According to GGA-PBEsol, ordered Mg0.5Zn0.5O [P4/nmm, No. 129] has a V/N of 9.6 Å^3/atom. At the rSCAN level, Ti4RuPtSi4 [C2/m, No. 12] shows an enthalpy of formation of -0.81 eV per atom. At the GGA-PBEsol level, Ca4GeP [P4/mmm, No. 123] shows a near-Fermi-level density of states (DOS, window half-width ≈ 0.2 eV) of 0.434 states/eV per atom, a Hill-averaged shear modulus G_H of 25.88 GPa, a VRH Young's modulus of 64.59 GPa, a single-crystal elastic constant C11 of 75.97 GPa, a single-crystal elastic constant C12 of 36.82 GPa and a single-crystal elastic constant C13 of 15.88 GPa. At the HSE level, LiCuS [P63/mmc] shows a calculated smallest direct gap of 2.038 eV. According to LDA+SOC, ordered Ga0.75Al0.25P [P-4m2, No. 115] has a calculated band gap of 1.44 eV. According to SCAN, SnGe [C2/m] has a near-Fermi-level density of states (DOS, window half-width ≈ 0.2 eV) of 0.033 states/eV per atom. At the SevenNet-l3i5 (machine-learned potential) level, CaGa2S2Se2 [Cccm] (on the lattice of SrGa2S2Se2) (remark: without LO-TO splitting) shows an ω_max(Γ) of 347 cm^-1. At the DFT-LDA level, AlZrIn6 [P4/mmm, No. 123] shows a calculated band gap of 0.00 eV. At the GGA-PBEsol level, beta-BeO (remark: without LO-TO splitting) shows an ω_max(Γ) of 967 cm^-1. Experiment gives BeO (bromellite, P63mc) a highest zone-centre phonon of 1097 cm⁻¹ (Raman). According to r²SCAN, zinc blende MgTe has an a-axis length of 6.461 Å, a density of 3.742 g cm⁻³, an average nearest-neighbor distance of 2.797 Å, a distance from tellurium to the closest atom in its first coordination shell of 2.797 Å and a longest Te bond length in the first coordination shell of 2.797 Å. Experimentally, it has a = 6.42 Å (zincblende). Experimentally, MgTe (wurtzite, P63mc) has a density of 3.85 g/cm³. According to GGA-PBEsol, Fe3Pd2 [I4/mmm, No. 139] has a near-Fermi-level density of states (DOS, window half-width ≈ 0.4 eV) of 0.910 states/eV per atom, a spin polarisation near the Fermi level of -20.43 %, a Γ-point frequency of the computational cell's topmost phonon branch of 297.7 cm^-1 and a max. atomic spin moment m_s of 2.838 μB. At the MACE-MPA-0 (machine-learned potential) level, RbCd4P2As [R-3m] (+1% biaxial strain in the (0001) plane) shows a V/N of 27.0 Å^3/atom.